Computed values

## C13H12AlCl3N2 in P-1
r²SCAN+rVV10 results
volume: 12 Å³ per atom

## Zn2Rh in Fddd
DFT (r2SCAN) results
volume: 14 Å³ per atom